{"formula": "BiIn4P2Sb", "sg": "#25", "xc": "MACE-MPA-0+D3(BJ) (machine-learned potential)", "ΔEf [eV atom⁻¹]": -0.03}
{"formula": "CrPt5 intermetallic", "sg": "#123", "case": "+1% (001) biaxial strain", "xc": "GGA-PBEsol", "remark": "doubtful", "max. atomic spin moment ms [μB]": 0.527, "E_MCA (positive: easy axis, negative: easy plane) [meV atom⁻¹]": 0.013}
{"formula": "Co2TlO3", "sg": "P-1", "xc": "PBE+U", "max. atomic spin moment ms [μB]": 2.710}
{"formula": "beryllium magnesium selenide (BeMg4Se5)", "sg": "#82", "xc": "PET-OMAD-S (machine-learned potential)", "remark": "without LO-TO splitting", "highest optical phonon frequency at Γ [cm^-1]": 445}